## Ni(cyanogen)[Pt(CN)4]
PBE-D4 results
binding of SO2: 58.8 kJ/mol
binding of N2O: 29.2 kJ/mol
density: 1.66 g/cm³
largest sphere that passes: 3.8 Å